| Crystal | Space group | System | Functional | Remark | Substitution energy [eV] |
|---|---|---|---|---|---|
| Ba$_2$ZnAs$_2$ | C2/c, monoclinic | Au at the Zn position, on 1 of 6 sublattice sites | HSE06 | doubtful: it includes the strain energy of another functional's geometry | 1.22 |
| α-GeTe | R3m, rhombohedral | Rh at the Ge position, on 1 of 16 sublattice sites | r2SCAN | - | 0.48 |
| Ti$_3$NTe | Cmcm, orthorhombic | Zr at the Ti position (site 2 of 2), on 1 of 18 sublattice sites | optB88-vdW | doubtful: it includes the strain energy of another functional's geometry | 0.01 |
| TaCu$_2$Al | P4mm, tetragonal | Cd at the Al position, on 1 of 8 sublattice sites | HSE06 | - | 1.43 |
| VSb$_2$Se$_4$ | P-1, triclinic | Mo at the vanadium position (site 1 of 2), on 1 of 4 sublattice sites | r2SCAN+rVV10 | doubtful: it includes the strain energy of another functional's geometry | 2.31 |
| Ga3Al4P2As5 | I-4m2 | Zn substituting for Al (next to 2 As and 2 P), 1 in 8 | MS-B86bl | doubtful: it includes the strain energy of another functional's geometry | 1.53 |
| Zr$_6$RhSb$_2$ | P31m, trigonal | Pb at the Sb position, on 1 of 6 sublattice sites | HSE06 | doubtful: it includes the strain energy of another functional's geometry | 1.50 |
| AlMnLa$_3$S$_7$ | P6$_3$ | Zn-on-Mn substitution, 1 in every 4 substituted | PBEsol | not the ground state | -0.29 |
| Al$_4$NP$_3$ | Amm2, orthorhombic | Pb at the Al position (next to 4 P), on 1 of 24 sublattice sites | r2SCAN | doubtful | 2.98 |
| InAl$_3$N$_4$ | Cmmm, orthorhombic | Cd at the In position, on 1 of 4 sublattice sites | HSE06 | doubtful: it includes the strain energy of another functional's geometry | 2.48 |
| Y$_5$Ir$_3$ | P6$_3$/mcm, hexagonal | Lu at the Y position (14-fold site), on 1 of 20 sublattice sites | HSE06 | - | -0.18 |
| TiIrCoAl | F-43m | Fe substituting for Ir, 1 in 8 | PBEsol | - | 0.81 |